Simulation summary

compound, space group, method, largest lasting moment of a d shell in the paramagnet [μB], largest instantaneous moment of a d shell [μB]
MnCN2, P-6m2, PBEsol+DMFT, 4.729, 4.757